- Ag2CdSiS2Se2 (space group Fmm2), (110) surface, 11.3 Å film: HSE06 ionization potential 6.47 eV
- Rb11SrK4Zn8Ge8 (space group Cm): MS0 (remark: doubtful) maximum spin magnetic moment on a single atom 0.011 μB
- Cd3ZnSTe2Se (space group Pm, No. 6): HSE06 formation energy -0.61 eV/atom
- Li2ZnGeS4 (space group Pc, No. 7), silicon substitutional on germanium, substituted fraction x = 1/8: r²SCAN cell parameter a 6.241 angstrom, cell length b 6.534 angstrom, lattice constant c 10.01 angstrom, average distance from the dopant site to its 4 nearest neighbors 2.137 angstrom, ΔV/V (per-atom volumes) -0.317 %